Simulation summary

B1 In1 P2 (space group R3m), pressure: 3 GPa
functional: PBE+D3
density of states at the Fermi level: 0.100 states/eV per atom